- cubic strontium titanate, +2.4% biaxial strain in (111), no Poisson relaxation: GGA-PBEsol mean nearest-neighbour (NN) spacing 2.136 Å, shortest Ti–neighbor distance in the first coordination shell 1.977 Å, largest Ti–ligand distance in the first coordination shell 1.977 Å
- MoCo5 intermetallic [Cmmm], keeping the FeCo5 lattice: r²SCAN mean nearest-neighbour (NN) spacing 2.440 Å, mean bond length between the Mo site and its 12 nearest neighbours 2.523 Å